Computed values

## Cs4AuBr3 (space group Cmmm, #65), Au_Br^0 defect (site 2 of 2), 32-atom simulation cell, with respect to the elemental phases
DFT (PBEsol) results
energy of formation: 3.60 eV